Calculated properties

Task: estimate the PBEsol on r2SCAN geometries result for C-site Cd in tantalum carbide Ta2C in P-3m1 (rich limits set by the pure elements or spontaneous vacancies, ignoring other compounds) (remark: not checked against measurements).
Answer: solution energy (Ta-rich, Cd from bulk Cd) 7.33 eV and solution energy (C-rich, Cd from bulk Cd) 9.33 eV

Task: estimate the PBEsol on rescaled r2SCAN geometries result for He at a vacancy trap site in Pt in Fm-3m (He next to 12 Pt, including the vacancy's formation, He taken from He gas) (remark: not checked against measurements; run without spin, though r2SCAN would give the crystal moments).
Answer: solution energy (without zero-point energy) 2.05 eV and solution energy (with zero-point energy from r2SCAN) 2.14 eV